{"compound": "Si vacancy near the interface of nitrided SiO2 on Si0.75Ge0.25(110) strained to Si", "system": "distance into Si0.75Ge0.25 from interface 1: 2.7 Å, first coordination shell of 2 Ge and 2 Si", "method": "hybrid DFT (HSE06)", "remark": "one site in one model; one charge is only metastable; this method missed its lab check", "vertical transition level relative to the valence band maximum of Si0.75Ge0.25, q = -1 → -2 [eV]": 1.11, "lattice relaxation energy following the vertical -1 → -2 transition [eV]": 0.21, "vertical transition level relative to the valence band maximum of Si0.75Ge0.25, q = -2 → -1 [eV]": 0.70, "lattice relaxation energy following the vertical -2 → -1 transition [eV]": 0.21, "mass-weighted distortion ΔQ (-1/-2) [amu^½ Å]": 3.7}